DFT results

At the GGA-PBE level, Er3Mo2B10 (space group P6/mmm) shows a mean atomic volume of 10.3 Å^3/atom. According to r2SCAN meta-GGA, Li2SrCu2N2 (space group I41/amd) has a mean atomic volume of 13.4 Å^3/atom. At the r2SCAN+U level, V4O4(OH) (space group Cm, no. 8) shows a crystal density of 5.01 g/cc, an E_compound − E_competing phases of 62 meV per atom and a D(EF) of 0.31 per eV per atom. According to DD-r2SCANH with spin-orbit coupling, Lu2HfO5 (space group P-1, no. 2) has a minimum direct energy gap less the fundamental gap with the dielectric-dependent hybrid DD-r²SCANH of 0.09 eV. According to GGA-PBE, Li3CoAl (space group P4mm, no. 99) has a mean atomic volume of 15.9 Å^3/atom. At the r2SCAN meta-GGA level, ordered Li4Sn0.5Si0.5 (space group R-3m, no. 166) shows an E_form of -0.29 eV/atom. At the HSE06 hybrid DFT level, RhGeTe (space group P21/c) shows a calculated direct band gap of 1.01 eV. According to r2SCAN meta-GGA, LiMnPdF6 (space group P4_2nm, no. 102) has an E_form of -2.43 eV/atom. At the r2SCAN meta-GGA level, LiEuH3 (space group Pm-3m, no. 221) shows a crystal density of 5.22 g/cc, an E_compound − E_competing phases of -8 meV per atom and a cohesive energy per atom of 2.76 eV/atom. At the vdW-DF3-opt2 level, ReTeS (space group F-43m, no. 216) shows an E_form of -0.40 eV/atom. According to r2SCAN meta-GGA, CdSiN2 (space group Pna2_1, no. 33) has a calculated direct band gap of 2.51 eV. At the r2SCAN meta-GGA level, Cr2AgC (space group P-6m2, no. 187) shows a magnetic moment per atom of 0.00 μ_B/atom. According to HSE06 hybrid DFT, MgPtO3 (space group P6_322, no. 182) has a calculated E_gap of 3.57 eV. At the r2SCAN meta-GGA level, YCo3Ni2 (space group P6/mmm, no. 191) shows a crystal density of 7.78 g/cc, an E_compound − E_competing phases of 47 meV per atom, a cohesive energy per atom of 4.75 eV/atom and a D(EF) of 0.90 per eV per atom. According to r2SCAN+rVV10, V2OSe2 (space group I4/mmm, no. 139) has an E_form of -1.49 eV/atom. According to r2SCAN+U, RbNiPO4 (space group Pna21) has an E_form of -2.19 eV/atom.